First-principles data

δ-TiH2 in Fm-3m, (111) facet, thickness t = 12.8 Å
functional: r2SCAN meta-GGA
remark: doubtful: it includes the strain energy of another functional's geometry
γ_surf: 1.4 J m⁻²

thorium germanide ThGe2 in Cmcm, (001) facet, thickness t = 9.9 Å
functional: DFT (PBEsol)
γ_surf: 1.2 J m⁻²

CuAl2-type Zr2Fe, (101) facet, thickness t = 4.2 Å
functional: PET-OMat-S (machine-learned potential)
γ_surf: 1.5 J m⁻²

gallium aluminum arsenide Ga2Al3As5 in I-4m2, (100) facet, thickness t = 4.1 Å
functional: rSCAN
remark: doubtful: it includes the strain energy of another functional's geometry
γ_surf: 0.6 J m⁻²

cadmium mercury telluride CdHgTe2 in P3m1, (11-20) facet, thickness t = 4.6 Å
functional: PET-MAD-S 1.6 (machine-learned potential)
γ_surf: 0.2 J m⁻²

hcp Ir in P63/mmc, (11-20) surface, 6.9 Å film
functional: DFT-LDA
remark: doubtful: it includes the strain energy of another functional's geometry
γ_surf: 3.6 J m⁻²

MnP-type PdGe, (010) facet, thickness t = 7.1 Å
functional: PET-OMAD-S (machine-learned potential)
γ_surf: 1.3 J m⁻²

fcc Al, (111) facet, thickness t = 13.8 Å
functional: EAM (force field)
γ_surf: 0.9 J m⁻²
experiment: Al (Fm-3m): mean surface energy = 0.98 J/m² (solid-vapor surface)

chalcopyrite CuAlTe2, (110) facet, thickness t = 4.2 Å
functional: WC
remark: doubtful: it includes the strain energy of another functional's geometry
γ_surf: 0.4 J m⁻²

α-CsCl, (110) facet, thickness t = 17.2 Å
functional: DFT (PBEsol)
γ_surf: 0.2 J m⁻²

Pt-Cu compound PtCu5 in Cmmm, (010) facet, thickness t = 5.4 Å
functional: MACE-MPA-0 (machine-learned potential)
γ_surf: 1.5 J m⁻²

tantalum niobium carbide TaNbC2 in C2/m, (100) facet, thickness t = 11.0 Å
functional: SevenNet-0 (machine-learned potential)
γ_surf: 2.8 J m⁻²

Si2CGe in P3m1, (11-20) facet, thickness t = 3.5 Å
functional: PET-OMAD-S (machine-learned potential)
γ_surf: 0.6 J m⁻²

zinc indium aluminum sulfide ZnInAlS4 in R3m, (11-20) facet, thickness t = 4.0 Å
functional: PET-MAD-S 1.6 (machine-learned potential)
γ_surf: 0.4 J m⁻²

β-Sn3N4, (0001) facet, thickness t = 8.6 Å
functional: DFT-LDA
remark: doubtful: it includes the strain energy of another functional's geometry
γ_surf: 1.9 J m⁻²

potassium lanthanum titanium oxide KLaTi2O6 in I-42m, (100) facet, thickness t = 8.3 Å
functional: DFT (PBE)
γ_surf: 0.8 J m⁻²

L12 Fe3Pt, (111) facet, thickness t = 4.2 Å
functional: EAM (force field)
γ_surf: 2.1 J m⁻²

WZ GaAs, (11-20) facet, thickness t = 10.0 Å
functional: PBE+D4
remark: doubtful: it includes the strain energy of another functional's geometry
γ_surf: 0.8 J m⁻²
experiment: GaAs (F-43m): surface energy = 0.76 J/m² ((110) face, fracture surface energy)

karelianite (V2O3), (0001) facet, thickness t = 4.8 Å
functional: WC
remark: doubtful: it includes the strain energy of another functional's geometry
γ_surf: 1.8 J m⁻²

Li-Y-Ga compound LiYGa4 in P-6m2, (11-20) facet, thickness t = 4.4 Å
functional: r2SCAN meta-GGA
remark: doubtful: it includes the strain energy of another functional's geometry
γ_surf: 1.1 J m⁻²

TiGeSi in C2/c, (001) facet, thickness t = 10.9 Å
functional: DFT (PBEsol)
remark: doubtful: it includes the strain energy of another functional's geometry
γ_surf: 2.0 J m⁻²

stishovite (SiO2), (100) facet, thickness t = 10.5 Å
functional: DFT (PBEsol)
γ_surf: 1.3 J m⁻²
experiment: SiO2 (amorphous): mean surface energy = 0.27 J/m² (surface enthalpy)

tetragonal ZrO2, (100) facet, thickness t = 9.1 Å
functional: DFT (PBE)
γ_surf: 1.3 J m⁻²
experiment: ZrO2 (tetragonal, P42/nmc): mean surface energy = 0.9 J/m² (powder, nanostructure, surface enthalpy, nanocrystalline, area from XRD crystallite size, oxide melt solution calorimetry)

In2PAs in I-42d, (110) facet, thickness t = 17.2 Å
functional: r2SCAN meta-GGA
γ_surf: 0.7 J m⁻²